Computed values

- the gas-phase reaction Zn(NMe2)2 → Zn(NMe2) + NMe2: r²SCAN-D4//PBE0-D3(BJ) (remark: not checked against measurements) bond dissociation enthalpy at 298 K 262.4 kJ/mol
- the reaction C2H4* → CH2CH* + H* on Ru(10-15): rev-vdW-DF2 (remark: not checked against measurements) reaction energy for separately adsorbed reactants and products -0.07 eV
- gaseous AsMe2(NHMe), name: dimethyl(methylamino)arsine: binary-encounter-Bethe (BEB) theory on Hartree-Fock orbitals with an ωB97M-V threshold (remark: not checked against measurements) total ionization cross section at an incident electron energy of 70 eV 15.0 Å², total ionization cross section at an incident electron energy of 100 eV 14.4 Å², total ionization cross section at an incident electron energy of 200 eV 11.2 Å², total ionization cross section at an incident electron energy of 500 eV 6.49 Å², total ionization cross section at an incident electron energy of 1000 eV 3.91 Å²
- pristine Mo(110), surface Mo atom (bonded to 2 H and 10 Mo, and to Si of the adsorbate; 0.1 Å above the adsorbate-free surface's top heavy atom; one of 2 alike) beside reacted SiH4 (split into SiH (on Mo) and 3 × H (on Mo)), at a coverage of 0.89/nm²: PBEsol ΔSCF on r²SCAN+rVV10 geometries (remark: its lab check passed, but had no case like this; other products may be lower) Mo 3d5/2 BE (vs. EF, one-point calibration to experiment) 227.81 eV, binding energy offset of the molybdenum 3d5/2 photoemission peak from the substrate's own peak -0.08 eV